Calculations on a substitutional Ta impurity at the Ga site (TaGa) in GaP (charge 0, spin 1, about Td symmetry, nucleus: P with 3 Ga at 2.37 Å and 1 Ta at 2.42 Å, 2.42 Å from the atom with the most spin, mean of 4 alike) with HSE (remark: the isotropic part lacks core polarization) yield a ³¹P A-tensor principal component of least magnitude of -52.4 MHz, an intermediate-magnitude principal value of the ³¹P hyperfine tensor of -52.4 MHz and a largest-magnitude principal value of the ³¹P hyperfine tensor of -57.6 MHz.
Calculations on substitutional N on an O site near the amorphous SiO₂/amorphous InGaZnO₄ interface (6.3 Å into the a-InGaZnO₄ from interface 2) with TASK (remark: one site in one model; a metastable level in HSE06; includes a wider rearrangement of the stack; an unsure charge correction; its depth differs with its charge; the same calculation in HSE06 missed its lab check) yield a thermodynamic transition level ε(+5/+4) relative to the valence band maximum of amorphous InGaZnO₄ of 1.23 eV.
With r²SCAN, we obtain for an interstitial N atom (Nᵢ) in TiSi₂ in #63 (in equilibrium with NH₃ and H₂ at 1 bar each, compound phases excluded) (remark: not checked against measurements) a common logarithm of the equilibrium N-to-host atom ratio in solid solution at 100 °C of -23.6, a common logarithm of the equilibrium N-to-host atom ratio in solid solution at 400 °C of -12.8 and a common logarithm of the equilibrium N-to-host atom ratio in solid solution at 800 °C of -7.6.
Calculations on one impact of a neutral 50 eV Ar atom on initially bare Si(100), with buckled dimers (p(2×2)), after adding 13.5 F per nm² (incident at 30° from the normal, on a line that passes 1.53 Å from F 1.0 Å above the top and 1.74 Å from F 0.9 Å above the top, slab at 0 K) with r2SCAN molecular dynamics (remark: not checked against measurements; a longer run might end differently; one trajectory, not a mean) yield a number of ruptured slab bonds left unhealed between the remaining atoms after relaxation of 7 and a number of bonds newly made in the slab between the atoms left, after relaxation of 7.